Computed values

* a-InGaZnO4 obtained at a quenching rate of 270 K ps⁻¹, In atom (with a share of the trapped electrons; neighbours O at 2.12, 2.13, 2.14 and 2.18 Å; nearest metal In at 3.08 Å; 1.67 Å from the defect) at an O vacancy (charge 0; the missing O was bonded to 2 In and 1 Ga; nearest metals In at 1.7 Å, In at 1.8 Å, Ga at 2.4 Å, Ga at 3.5 Å and In at 3.7 Å): r²SCAN ΔSCF (remark: not checked against measurements; a learned potential made the glass; includes a lasting rearrangement of the glass) ΔBE(In 3d) relative to the In mean in the defect-free film -0.17 eV